Simulation summary

compound  theory  remark  zero-point energy correction at the permeation transition state relative to the free gas [eV]
one H2 molecule on free-standing graphene with a four-atom hole (one C and its three neighbours)  r2SCAN+rVV10  -  0.216
one Ar atom on free-standing monolayer 1H-MoS2 with a vacancy of one Mo and three of its S neighbours (cut from the upper face)  r2SCAN+rVV10  the defect has reconstructed, with an atom moved to another site  0.024